Calculations on pyridine adsorbed on methylated amorphous SiO2 (a model of SiOCH), with 2.8 Si-CH3 and 1.4 OH per nm² (1.45 nm² cell) with transition-state theory on rev-vdW-DF2//r²SCAN+rVV10 (remark: not checked against measurements; one patch of a glass that a learned potential made; the slab may have a lower form) yield a Arrhenius activation energy of molecular desorption (250 °C) of 0.71 eV, a log10 of the rate constant of molecular desorption in s⁻¹ (150 °C) of 8.1, a log10 of the rate constant of molecular desorption in s⁻¹ (250 °C) of 9.7, a log10 of the rate constant of molecular desorption in s⁻¹ (350 °C) of 10.8 and a log10 of the rate constant of molecular desorption in s⁻¹ (450 °C) of 11.6.